First-principles data

Task: estimate the r2SCAN result for CuNiFe2Cr8S16 (R3m).
Answer: B/G ratio 2.68, longitudinal speed of sound 5.95 km/s, sound velocity vT (shear mode) 2.97 km/s, vm 3.33 km/s, Debye temperature θD 384 K and minimum lattice thermal conductivity κ_min 0.99 W/(m·K)

Q: What does r2SCAN give for orthorhombic LaScO3 (Pnma)?
A: The B/G ratio is 1.94, the longitudinal speed of sound is 6.99 km/s, the sound velocity vT (shear mode) is 3.86 km/s, the vm is 4.30 km/s, the Debye temperature θD is 541 K and the minimum lattice thermal conductivity κ_min is 1.5 W/(m·K).